## V_O in a-InGaZnO4 (cooling rate 270 K/ps), site average, EF at the conduction-band edge, referenced to ½O2
HISS results
remark: a learned potential made the glass; not checked against measurements
formation energy (charge +2): 4.34 eV

## CCHCHCHC(C)CHC adsorbed on Ru(0001) precovered with 3.9 CO per nm², 1.02 nm² cell
rev-vdW-DF2 results
remark: this method missed its lab check on clean surfaces
formation energy (against CH4(g) and H2(g)): 7.32 eV
change in adsorption energy from the clean surface (positive if weaker): -0.04 eV

## BH adsorbed on Rh(111)
rev-vdW-DF2 results
remark: this method missed its lab check
formation energy (against BH3(g) and H2(g)): -1.96 eV

## CCCCO* on Mo(110)
r²SCAN+rVV10//rev-vdW-DF2 results
remark: the same calculation in rev-vdW-DF2 missed its lab check
formation energy (against CH4(g), H2O(g) and H2(g)): 4.99 eV

## PO* on Ir(111)
RPBE//rev-vdW-DF2 results
remark: the same calculation in rev-vdW-DF2 missed its lab check
formation energy (against H2O(g), PH3(g) and H2(g)): -1.65 eV

## SiCl2N(C(CH3)(NCH3))(CH3) on the Ni-terminated δ-Ni2Si(100) surface (b < a < c)
RPBE//rev-vdW-DF2 results
remark: the same calculation in rev-vdW-DF2 missed its lab check
formation energy (against CH4(g), NH3(g), SiH4(g), HCl(g) and H2(g)): 2.77 eV